First-principles data

orthorhombic AlNaI4 (Pmn2_1, #31) by r²SCAN+rVV10 => lowest zone-center optical phonon frequency 19 1/cm, max. Gamma-point phonon frequency (incl. LO/TO splitting) 366 1/cm
orthorhombic RhLi4Ge (Immm, #71) by DFT-r2SCAN => volumetric mass density 4.12 g/cm^3, energy relative to competing phases 2 meV/atom, DOS at the Fermi level 0.31 per eV per atom